Computed values

When a surface Ru atom (bonded to 9 Ru, and to Br and Hf of the adsorbate; 1.2 Å below the adsorbate-free surface's top heavy atom; one of 2 alike) beside intact adsorbed HfBr4 on 0.25 ML O(hcp)/Ru(0001)-(2×2) (adsorbate coverage of 0.99 per nm²) is calculated with r2SCAN+rVV10 (remark: partly dissociated, with a bond stretched by over 18%; a bond of the surface opens), the minimum Ru–Ru bond length is 2.58 Å, the longest Ru–Ru bond is 2.85 Å, the distance from surface Ru to the bonded Br atom of the adsorbate is 2.68 Å and the distance from surface Ru to the bonded Hf atom of the adsorbate is 3.11 Å.